Calculated properties

When the (111) surface plane of VAg3 (Pm-3m) (9.5 Å thick film) is calculated with LDA (remark: doubtful: it includes the strain energy of another functional's geometry), the surface energy is 1.46 J/m2.

We ran r²SCAN on the (010) surface plane of disilver trioxide (Fdd2) (6.5 Å thick film) and found that its surface energy is 1.22 J/m2.

When the (11-20) surface of Mg2CdZn2S5 (R3m) (7.9 Å film) is calculated with PBE (remark: doubtful: it includes the strain energy of another functional's geometry), the surface energy is 0.41 J/m2.

We ran SevenNet-0 (machine-learned potential) on the (11-20) surface plane of GaAlO3 (R-3) (4.9 Å thick film) and found that its surface energy is 1.38 J/m2.

When the (010) surface plane of Pt2GeSi (P21/m) (5.5 Å thick film) is calculated with PBEsol, the surface energy is 1.53 J/m2.

When the (110) surface plane of full-Heusler VCo2Sn (4.2 Å thick film) is calculated with PBEsol, the surface energy is 1.54 J/m2.

When the (001) surface plane of B1 scandium phosphide (8.0 Å thick film) is calculated with LDA, the surface energy is 1.00 J/m2.

We ran PET-MAD-S 1.6 (machine-learned potential) on the (10-11) surface plane of trigonal tellurium (14.8 Å thick film) and found that its surface energy is 0.31 J/m2.

When the (100) surface plane of Ga2AlNAs2 (I-4m2) (7.6 Å thick film) is calculated with PBE, the surface energy is 0.50 J/m2.

We ran PBE on the (010) surface plane of lanthanum yttrium oxide (C2/m) (5.7 Å thick film) (remark: doubtful: it includes the strain energy of another functional's geometry) and found that its surface energy is 1.19 J/m2.

We ran vdW-DF on the (100) surface plane of Pb5Se3Te2 (C2/m) (19.1 Å thick film) (remark: doubtful: it includes the strain energy of another functional's geometry) and found that its surface energy is 0.38 J/m2.

When the (110) surface plane of InLiO (P4/mmm) (10.7 Å thick film) is calculated with PBE, the surface energy is 0.37 J/m2.